DFT results

PBEsol run on MnCo4Ni3 [P-4m2], -0.8% biaxial strain in the (100) plane finished: average volume per atom = 10.5 Å^3/atom